formula & space group & case & method & remark & a_iso(¹¹⁹Sn) [MHz] & A_dip(¹¹⁹Sn) (A∥ = A_iso + 2A_dip) [MHz] \\
\hline
rutile tin(IV) oxide & P42/mnm & nearest-neighbor Ga_Sn–N_O pair, charge -1, spin 1/2, about C2v symmetry, nucleus: Sn with 6 O at 2.04 to 2.07 Å, 4.76 Å from the atom with the most spin & r2SCAN on HSE06 geometries & the isotropic part lacks core polarization & 37.1 & 0.78 \\